Computed values

Crystal	System	Theory	min. Hf-O bond distance [angstrom]	Longest Hf-O bond distance [angstrom]	Substrate–adsorbate bond distance d(Hf–N) [angstrom]
hydroxylated m-HfO₂(001) at a bridging OH coverage of 7.6 nm⁻²	surface Hf atom (bonded to 6 O, and to N of the adsorbate; 1.1 Å below the adsorbate-free surface's top heavy atom) beside intact adsorbed HNMe2, coverage 0.95 × 10¹⁴ cm⁻²	r2SCAN+rVV10	2.00	2.27	2.46